First-principles data

compound & system & method & remark & result \\
\hline
threefold-coordinated Si with two O and one Si neighbours and an unpaired dangling bond, near the SiO$_2$/Si(110) interface & 1.4 Å into the amorphous SiO2 from interface 1, total charge +1, reaction: Si-H + H on an anion → bare Si + H2 & HSE06 & one path at one site in one model; this method missed its lab check & relative energy of the initial configuration (zero: isolated neutral dangling bond + gaseous H$_2$ + hole at the top of the Si valence band) -0.79 eV; transition-state energy relative to the isolated neutral dangling bond, gas-phase H$_2$ and a hole at the Si valence-band maximum -0.34 eV; relative energy of the final state (zero = isolated neutral dangling bond + H$_2$ gas + hole at E$_V$ of Si) -0.67 eV \\
a-In-Ga-O (cation ratio In:Ga = 1:2) & O atom (bonded to 3 Ga; 2.87 Å from the defect) (the lower in coupling of 2 such) at an O vacancy (charge 0; the missing O was bonded to 2 In and 1 Ga; nearest metals Ga at 1.6 Å, In at 1.9 Å, In at 2.4 Å, Ga at 3.0 Å and Ga at 3.4 Å) & r²SCAN & such values missed their lab check; a learned potential made the glass & C_Q (e²qQ/h) of ¹⁷O 6.26 MHz; electric-field-gradient (EFG) asymmetry η 0.19 \\
one Ti atom on free-standing monolayer h-BN with a 21.8° tilt boundary of pentagons and heptagons, with B-B bonds & - & r2SCAN+rVV10 & not checked against measurements; assumes that the spin changes freely & penetration barrier from above, relative to the landing site 2.33 eV; penetration barrier from below, relative to the landing site 2.41 eV \\
a-InGaZnO$_4$ at a low density of 4.75 g/cm³ & In atom (with a share of the trapped electrons; neighbours O at 2.21, 2.31 and 2.37 Å; nearest metal In at 3.52 Å; 2.91 Å from the defect) at interstitial H (charge -1; as a hydroxyl; nearest metals Ga at 2.4 Å, Zn at 2.7 Å, In at 2.7 Å, In at 2.9 Å and Ga at 2.9 Å) & LAK on r2SCAN geometries & such values missed their lab check, which had only other elements; a learned potential made the glass; it may ionize in a larger cell; metals trap two of the electrons, and in HSE06 such forms are almost never as stable as charge +1; the sign means little, as η is near 1 & ¹¹⁵In C_Q -184 MHz; electric-field-gradient (EFG) asymmetry η 0.99 \\